According to rVV10, monoclinic Bi₅SbSe₂Te₇ in No. 8 has an energy of formation of -0.25 eV per atom. At the LDA level, tetragonal CaZn₂Al₂ in No. 139 (remark: doubtful: it includes the strain energy of another functional's geometry) shows an energy of formation of -0.32 eV per atom. According to r²SCAN+D3(BJ), a freestanding sheet of monoclinic ordered In₀.₅Al₀.₅Cl₃ in No. 5 (1 ML) has an energy of formation of -1.59 eV per atom. According to SOGGA, tetragonal WFe₂Ni in No. 119 (remark: doubtful: it includes the strain energy of another functional's geometry) has an energy of formation of 0.01 eV per atom. At the HSE06 level, monoclinic InTaOBr₄ in No. 5 (remark: doubtful: it includes the strain energy of another functional's geometry) shows an energy of formation of -1.37 eV per atom. According to r2SCAN, CsPb2F5 in I4/mmm has an energy of formation of -2.64 eV per atom. At the MACE-MPA-0 (machine-learned potential) level, tetragonal TaCo₄Al₅ in No. 123 shows an energy of formation of -0.54 eV per atom. According to r2SCAN, tetragonal PtCu in No. 141 has an energy of formation of -0.12 eV per atom. According to WC, orthorhombic ordered ScTa₀.₅Nb₀.₅O₄ in No. 71 (remark: doubtful: it includes the strain energy of another functional's geometry) has an energy of formation of -3.16 eV per atom. At the PBEsol level, monoclinic Mg₈Pt₂Ni in No. 12 shows an energy of formation of -0.39 eV per atom. According to PBEsol, hexagonal Mn₅Ir in No. 189 has an energy of formation of -0.13 eV per atom. According to WC, rhombohedral NaRhSe₂ in No. 160 (remark: doubtful: it includes the strain energy of another functional's geometry) has an energy of formation of -0.70 eV per atom. At the r2SCAN level, tetragonal ScAuAg in No. 129 shows an energy of formation of -0.62 eV per atom. At the PBEsol level, Ti3AlO in Cmcm shows an energy of formation of -1.36 eV per atom. At the r2SCAN level, hexagonal BaIr in No. 194 shows an energy of formation of -0.31 eV per atom. At the PET-OMat-S (machine-learned potential) level, Ni3Sb in I4/mmm shows an energy of formation of -0.14 eV per atom. In the lab, Ni3Sb (δ, Pmmn) shows a formation enthalpy of -75.3 kJ/mol.